Simulation summary

compound; symmetry; theory; result
SrCd₂Cl₆; Pbcn; r²SCAN+rVV10; bulk modulus 39 GPa
Sc₅Ge₃; P6₃/mcm; GGA-PBEsol; "density 4.70 g/cm³; energy above competing phases -122 meV/atom; states at Fermi level 0.59 per eV per atom"